PET-MAD-S 1.6 (machine-learned potential) predicts that FrBaF3 (R3c, #161) has a single-crystal elastic constant C44 of 10.35 GPa, an ω_max(Γ) of the simulation cell of 393.6 1/cm, a Hill-averaged Poisson ratio of 0.372, a longitudinal sound speed in the polycrystalline material of 2.847 km/s, an aggregate shear-wave velocity VS of 1.284 km/s and an elastic Debye temperature θD of 145.7 K. MS0 gives LaMnNbO6 (P312, #149) a formation energy from the elements of -2.95 eV atom⁻¹. MS-B86bl gives Rb2PoCl6 (Fm-3m, #225) a formation energy from the elements of -1.32 eV atom⁻¹. r2SCAN gives Ta2WNb2C5 (P3m1, #156) a ρ_calc of 11.64 g cm⁻³, a mean NN distance of 2.237 Å, an a-axis lattice constant of 3.017 Å, a unit cell dimension c of 14.32 Å and an average Nb-site bond length (6 nearest neighbors) of 2.271 Å. BEEF-vdW gives ZrMoN (Pmn21) a volume of 14.0 Å³ per atom. TASK predicts that ordered BiSeI0.5Br0.5 (Pm, #6) (+2.4% [001] uniaxial strain) has a computed lowest direct band-gap energy E_dir of 2.597 eV. rigid-ion Morse (force field) predicts that BaGe2O5 (C2/c) (remark: without LO-TO splitting) has a maximum zone-center phonon frequency (no LO-TO splitting) of 874 1/cm. PET-OMat-S (machine-learned potential) predicts that ordered Ga0.5Al0.5BN2 (Pm, #6) has a compression modulus of 244 GPa.